DFT results

TaSnS2Se2 [P-3m1], Sb substituting for S, 1 in 8
functional: rSCAN
remark: doubtful: it includes the strain energy of another functional's geometry
substitutional energy: 2.18 eV

perovskite cesium calcium hydride, neutral H vacancy (V_H), 40-atom supercell, referenced to the pure elements
functional: GGA-PBEsol
defect formation energy: 1.27 eV

CaCuBi [P-62m], (10-10) surface, 18.6 Å film
functional: r²SCAN
density of electronic states g(E) within roughly 0.2 eV on either side of the Fermi level: 0.023 states/eV per atom

Cs2ScInO4 [P2/m]
functional: GGA-PBEsol
hole conductivity effective mass (directional harmonic mean): 0.895 mₑ

rock-salt PbTe [Fm-3m], Pd substituting for Pb, 1 in 16
functional: PBE0
remark: doubtful
net spin magnetisation per cell: 2 μB
largest local magnetic moment (spin contribution): 0.829 μB

AlZn2Au2, film, in (010) orientation,, film thickness ~14 Å, plane indexed on the ordered lattice, Pd replacing the outermost Au atoms
functional: r²SCAN
theoretical energy gap: 0.00 eV

Al3Ti2Mo [Pm]
functional: MS-PBEl
density of electronic states g(E) within roughly 0.4 eV on either side of the Fermi level: 0.717 states/eV per atom

TaAu3Se4 [P-43m]
functional: GGA-PBEsol
ΔHf: -0.29 eV/atom

LiNbO3-type ZnTiO3 [R3c], Ni substituting for Ti, 1 in 8
functional: vdW-DF2
remark: doubtful: it includes the strain energy of another functional's geometry
substitutional energy: 8.18 eV

NiCoFe(110) surface [P4/mmm], 6.9 Å thick film
functional: r²SCAN
surface energy per unit area: 2.42 J/m^2

Nb3V8Al [P3m1]
functional: HISS
density of electronic states g(E) within roughly 0.4 eV on either side of the Fermi level: 0.765 states/eV per atom

Na3B20 [Cmmm]
functional: HISS
density of electronic states g(E) within roughly 0.4 eV on either side of the Fermi level: 0.066 states/eV per atom

RuCo5Ni [R3m], (11-20) surface, 6.3 Å film
functional: r²SCAN
density of electronic states g(E) within roughly 0.2 eV on either side of the Fermi level: 0.948 states/eV per atom
near-EF spin polarization: -56.91 %
largest local magnetic moment (spin contribution): 2.104 μB

Ni2SrGe [R-3m]
functional: OFR2
density of electronic states g(E) within roughly 0.2 eV on either side of the Fermi level: 0.628 states/eV per atom
mean Fermi speed: 4.868 10⁵ m/s

InScS2 [R-3m]
functional: PET-OMAD-S (machine-learned potential)
K0: 52 GPa

ZnAuTi4 [P4/mmm]
functional: r²SCAN
lattice constant a: 3.034 Å
c lattice constant: 10.75 Å
ρ_calc: 7.612 g/cm^3
mean distance to the closest neighbouring atom: 2.778 Å
shortest nearest-neighbor distance: 2.737 Å

GaIn3Se3S, neutral Se-on-S antisite defect (Se_S) in a sheet, supercell size: 32 atoms
functional: HSE
remark: doubtful
electron affinity χ: 4.14 eV

Zr4HfC4N(110) surface [I4/mmm], 7.0 Å thick film
functional: HSE
remark: doubtful: it includes the strain energy of another functional's geometry
surface energy per unit area: 1.73 J/m^2

MnAt2 [C2/m], neutral Mn-on-At antisite defect (Mn_At), supercell size: 36 atoms
functional: B3PW91
net spin magnetisation per cell: 4 μB
largest local magnetic moment (spin contribution): 4.513 μB

CdSnGePAs [P1]
functional: r²SCAN
lattice constant a: 3.903 Å
b lattice parameter: 5.085 Å
c lattice constant: 6.591 Å

Pd6VTa [P4/mmm], Ta-site Zr (Zr_Ta), 1 of 4 replaced
functional: r²SCAN
remark: doubtful: the average over energy may be far from the value at the Fermi level itself, and can even change the other way
near-EF spin polarization: 67.93 %

SnNbS2Se2 [C2/m]
functional: SCAN+rVV10
ΔHf: -0.68 eV/atom

MnNi3La2Si4 [P-4m2]
functional: GGA-PBEsol
net magnetization: 0.23 Bohr magnetons per atom

NiPdScMg [F-43m], neutral Sc-on-Mg antisite defect (Sc_Mg), 32-atom supercell, referenced to the pure elements
functional: AM05
remark: doubtful: it includes the strain energy of another functional's geometry
defect formation energy: -0.50 eV

CuFrO(100) surface [Cmcm], 9.1 Å thick film
functional: GGA-PBEsol
ionization potential: 2.45 eV

In5Ga3Te4Se4 [Cm], neutral In vacancy (site 5 of 5), 48-atom cell, from the pure elements
functional: rVV10
remark: doubtful: this method may have relaxed the cell to another structure than the given one
defect formation energy: 2.70 eV

CuPt2Co(110) surface [P4/mmm], 3.8 Å thick film
functional: HSE
remark: doubtful: it includes the strain energy of another functional's geometry
surface energy per unit area: 1.90 J/m^2

ordered Cd0.5Hg0.5S(100) surface [P-4m2], 14.5 Å thick film
functional: DFT-LDA
remark: doubtful: it includes the strain energy of another functional's geometry
surface energy per unit area: 0.44 J/m^2

ScSbSe3 [P21/m], sheet, 1 layer
functional: r2SCAN+D3(BJ)
electron affinity χ: 4.57 eV

Zn2Ni3Zr [P-3m1], Zn-site In (In_Zn) (next to 8 Ni), 25% In substitution
functional: OFR2
density of electronic states g(E) within roughly 0.4 eV on either side of the Fermi level: 0.624 states/eV per atom

CuK2Br3 [Pnma], neutral K vacancy (V_K) (7-fold site), 48-atom supercell, referenced to the pure elements
functional: GGA-PBEsol
defect formation energy: 3.23 eV

Fe3Sn7 [Im-3m], neutral C interstitial, 40-atom cell, Sn-rich
functional: SCAN+rVV10
remark: doubtful: it includes the strain energy of another functional's geometry
defect formation energy: 2.45 eV